1. Mo solute atom in the Σ9 (221)/[1-10] symmetric tilt GB of face-centred cubic Rh, Rh substitutional site, 1.7 Å off the boundary plane, 1 solute/0.87 nm²: r2SCAN (remark: this method missed its lab check) impurity segregation energy with respect to the substitutional position in bulk Rh (negative = attractive) 0.17 eV
2. Ta at the coincidence interface of Rh(111) with Ti-terminated TiN(111), substituting on the most compressed Rh site, one solute atom per 1.00 nm², matched at 16:13 surface cells, rotated by 13.9°, TiN strained by -0.4% and -0.4%: r2SCAN (remark: not checked against measurements; an idealized interface, with no sites tried inside the TiN) impurity segregation energy with respect to the substitutional position in bulk Rh (negative = attractive) 0.36 eV